Calculated properties

crystal, case, method, remark, ¹⁷O quadrupolar coupling constant C_Q [MHz]
InGaZnO4 in the amorphous phase, "O atom (bonded to 3 In and 1 Zn; 3.36 Å from the defect) at an O vacancy (charge +2; the missing O was bonded to 2 In and 2 Zn; nearest metals Zn at 2.2 Å, In at 2.4 Å, In at 2.4 Å, Ga at 3.0 Å and Zn at 3.5 Å)", HSE06 on r2SCAN geometries, such values missed their lab check; a learned potential made the glass; includes a lasting rearrangement of the glass, 2.04